formula  space group  theory  result
MnP2S6  #146  r2SCAN+rVV10 shifted to the HSE06 gap  long-wavelength limit of the optical refractive index n∞ 3.18; clamped-ion dielectric permittivity ε(∞) 10.1; n(589 nm) 3.26; double refraction at long wavelengths 0.531; birefringence at 589 nm 0.674; direct absorption onset at α = 1 μm⁻¹ 1.26 eV
PdNi5S8  #216  r²SCAN  magnetization 0.029 T; DOS spin polarization at EF 54 %
NaBS2  #167  r²SCAN  CBM effective mass 2.50 m_0
AlNdH6  #166  r²SCAN  ⟨V_Bader⟩(Nd) 17.9 Å³; ⟨V_Bader⟩(Al) 4.4 Å³; ⟨V_Bader⟩(H) 8.6 Å³
PtNiCr  #44  r²SCAN  ⟨V_Bader⟩(Cr) 9.9 Å³; ⟨V_Bader⟩(Ni) 11.4 Å³; ⟨V_Bader⟩(Pt) 17.7 Å³
In2CsCl3  #26  r2SCAN+rVV10  band center ε_3p − E_VBM of occupied Cl states -3.15 eV
NaHSO4·H2O  Cc  r²SCAN  hole mass 7° off the a-axis 9.5 m_0; hole effective mass along the b axis 9.6 m_0
Rb2Pb3Cl8  C2/m  r2SCAN + spin-orbit coupling  hole-band spin splitting 0.00 meV; VB spin-splitting coefficient α 0.00 eV Å; magnitude of the conduction-band spin splitting 0.00 meV; conduction-band spin-splitting coefficient α 0.00 eV Å